DFT results

LDA predicts that alpha-tin monoxide (space group No. 129) (initial structure: P4/nmm) (remark: doubtful: it includes the strain energy of another functional's geometry) has an energy difference ΔE with respect to Cmce (form 1) of -141.1 meV atom⁻¹.